Crystal  Symmetry  System  Theory  Energy relative to the P3m1 order with 7% unlike pairs [meV/atom]
trigonal Mo2W2TaC5  No. 156  P3m1 ordering, 17% unlike pairs  PET-OMat-S (machine-learned potential)  -0.218